Simulation summary

Compound & Symmetry & Method & Colour CIELAB (L*) & Colour CIELAB (a*) & Colour CIELAB (b*) & Colour CIELAB (C*) \\
\hline
Nb7Rh & R-3m & r2SCAN meta-GGA & 84 & 0.00 & 5 & 5 \\
CuAgGa & P4/nmm & r2SCAN meta-GGA & 86 & 0.00 & 3 & 3 \\
Ti5InGa4 & P4/mmm & r2SCAN meta-GGA & 75 & 0.00 & 2 & 2 \\
CrFeNi & I4mm & r2SCAN meta-GGA & 81 & 1 & 3 & 3 \\
Ca$_2$MgPd$_3$Ga$_4$ & P$\bar{4}$m2 & r2SCAN meta-GGA & 90 & -2 & 13 & 14 \\
LaYNi4In2 & Pmm2 & r2SCAN meta-GGA & 79 & -2 & 1 & 2 \\
B2Rh3Tm & P6/mmm & r2SCAN meta-GGA & 79 & 0.00 & 7 & 7 \\
CeNi$_4$Cd & F$\bar{4}$3m & r2SCAN meta-GGA & 83 & -3 & 9 & 10 \\